Simulation summary

crystal & space group & functional & result \\
\hline
Na3Tl2Br5 (sodium thallium bromide) & C2/m & DFT (r2SCAN) & orientationally averaged effective hole mass (harmonic average) 1.002 m_e \\
ZrInSb2 & Amm2 & DFT (LDA) & cell volume per atom 24 Å³ per atom \\